Simulation summary

Pt9NiSi5 (I-4m2) / DFT-r2SCAN / density of states N(E) averaged over approximately EF ± 0.4 eV: 0.304 states/eV per atom
In2Au6SnSb (#25) / DFT-r2SCAN / V/N: 21.4 Å³ per atom
PbSe2 (lead diselenide) (#140), point defect Lu_Pb, 1/8 substitution / AM05 (remark: doubtful) / ΔE_sub: -2.77 eV
IrPtSi (#216), neutral point defect V_Pt, calculated in a cell of 48 atoms / SCAN+rVV10 / density of states N(E) averaged over approximately EF ± 0.4 eV: 0.318 states/eV per atom
Ta3Nb4Mn (#123), (110) surface plane, 4.5 Å thick film / DFT-r2SCAN (remark: doubtful: the cells may be in different spin or electronic states, so their differences needn't come from the stated change) / magnetization M: 0.21 Bohr magnetons per atom
InS, sheet / optB86b-vdW / CBM depth below vacuum: 4.79 eV
MgGa2GeO6 (C2/c), (100) surface, 8.3 Å film / DFT-HSE06 / calculated lowest direct bandgap: 4.369 eV
YInGaN3, (100) film, about 11 Å thick (on the ordered crystal's own axes), with Sb for the outermost N / DFT-PBEsol / average nearest-neighbor distance: 2.166 Å / thickness between the outermost atoms: 11.90 Å / first-neighbor distance from a substitutional site to the film's host atoms: 2.671 Å
RhAg3Zn4 (#123), (110) surface plane, 8.6 Å thick film / r2SCAN+D3(BJ)-ATM (remark: doubtful: it includes the strain energy of another functional's geometry) / surface energy σ: 1.43 J/m²
Rb2VMnF6 (#225), neutral point defect v_Rb, calculated in a cell of 30 atoms / DFT-r2SCAN / net spin magnetization integrated over the cell: 7 μ_B / largest on-site spin moment: 4.615 μ_B
PtSSe, point defect I_Se (site 3 of 4) in a sheet, 1/12 substitution / DFT-HSE06 / calculated widest gap in the density of states around EF: 1.586 eV / calculated E_gap (HOMO-LUMO): 0.000 eV
Y5ScAl4 (#123), (110) surface plane, 7.5 Å thick film / WC (remark: doubtful: it includes the strain energy of another functional's geometry) / surface energy σ: 1.31 J/m²
CaAuZn3 (#107) / r2SCAN+SOC / calculated band gap: 0.00 eV
Ca3Ga4Al2 (#12), (010) surface plane, 6.6 Å thick film / DFT-HSE06 / workfunction: 3.64 eV
La2TaN3O (Immm), (100) surface, 4.0 Å film / DFT-HSE06 / calculated lowest direct bandgap: 2.196 eV
RaCuB2O5 (#5) / DFT-HSE06 (remark: doubtful) / calculated widest gap in the density of states around EF: 3.840 eV